DFT results

crystal, symmetry, method, result
Ba-La-Pd-Sn compound BaLaPd4Sn2, P-6m2, r2SCAN, bulk resistivity times mean free path along the axis where the product is largest 72.8 ×10⁻¹⁶ Ω m²
yttrium copper phosphide Y2CuP, Amm2, r2SCAN, bulk resistivity times mean free path along the axis where the product is largest 48.5 ×10⁻¹⁶ Ω m²; current spin polarisation P 18 %
La2 Sb1 Te1, Pmmn, r2SCAN+rVV10, bulk resistivity times mean free path along the axis where the product is largest 24.9 ×10⁻¹⁶ Ω m²
As2 Lu3 Se1, P-3m1, r2SCAN, bulk resistivity times mean free path along the axis where the product is largest 33.0 ×10⁻¹⁶ Ω m²
Sb1 Te5 Y5, C2/m, r2SCAN+rVV10, bulk resistivity times mean free path along the axis where the product is largest 36.4 ×10⁻¹⁶ Ω m²
Zr-Pt-Au compound Zr2Pt9Au, P4/mmm, r2SCAN, bulk resistivity times mean free path along the axis where the product is largest 18.4 ×10⁻¹⁶ Ω m²
La-Al compound La2Al17, R-3m, r2SCAN, bulk resistivity times mean free path along the axis where the product is largest 13.3 ×10⁻¹⁶ Ω m²
Fe-Rh-Ga compound FeRh5Ga6, Immm, r2SCAN, bulk resistivity times mean free path along the axis where the product is largest 28.2 ×10⁻¹⁶ Ω m²
D019 Sc3In, -, r2SCAN, bulk resistivity times mean free path along the axis where the product is largest 25.4 ×10⁻¹⁶ Ω m²; current spin polarisation P 39 %
Hf3ZrNi2, Cmcm, r2SCAN, bulk resistivity times mean free path along the axis where the product is largest 30.4 ×10⁻¹⁶ Ω m²
Ca-Sn compound CaSn2, Cmmm, r2SCAN, bulk resistivity times mean free path along the axis where the product is largest 21.3 ×10⁻¹⁶ Ω m²
Ca-Mg-Cu compound Ca3Mg7Cu2, R-3m, r2SCAN, bulk resistivity times mean free path along the axis where the product is largest 17.2 ×10⁻¹⁶ Ω m²
Se1 Te1 Ti1, P2/m, r2SCAN+rVV10, bulk resistivity times mean free path along the axis where the product is largest 161 ×10⁻¹⁶ Ω m²
Y-Cu-Ga compound Y3CuGa12, P4/mmm, r2SCAN, bulk resistivity times mean free path along the axis where the product is largest 24.6 ×10⁻¹⁶ Ω m²
La-Ni-Al compound LaNi2Al9, I4_1/amd, r2SCAN, bulk resistivity times mean free path along the axis where the product is largest 22.2 ×10⁻¹⁶ Ω m²
lanthanum iridium gold boride LaIr3AuB, P6/mmm, r2SCAN, bulk resistivity times mean free path along the axis where the product is largest 17.8 ×10⁻¹⁶ Ω m²
Pd-Pt-Al compound Pd5Pt5Al2, C2/m, r2SCAN, bulk resistivity times mean free path along the axis where the product is largest 20.9 ×10⁻¹⁶ Ω m²
Nb-Mn-Ni compound NbMn4Ni15, P4/mmm, r2SCAN, bulk resistivity times mean free path along the axis where the product is largest 35.5 ×10⁻¹⁶ Ω m²; current spin polarisation P 12 %
Pt6Zn5In, Immm, r2SCAN, bulk resistivity times mean free path along the axis where the product is largest 16.6 ×10⁻¹⁶ Ω m²
La2SnBi5, Cmmm, r2SCAN+rVV10, bulk resistivity times mean free path along the axis where the product is largest 13.5 ×10⁻¹⁶ Ω m²
Cu2 P1 Se3, Imm2, r2SCAN, bulk resistivity times mean free path along the axis where the product is largest 140 ×10⁻¹⁶ Ω m²
Y-Sc-Mg-Pt compound YSc2MgPt2, P-3m1, r2SCAN, bulk resistivity times mean free path along the axis where the product is largest 19.2 ×10⁻¹⁶ Ω m²
barium copper silicide Ba8CuSi16, Pm, r2SCAN, bulk resistivity times mean free path along the axis where the product is largest 522 ×10⁻¹⁶ Ω m²
barium palladium silver antimonide Ba2PdAg3Sb4, P-4m2, r2SCAN+rVV10, bulk resistivity times mean free path along the axis where the product is largest 43.9 ×10⁻¹⁶ Ω m²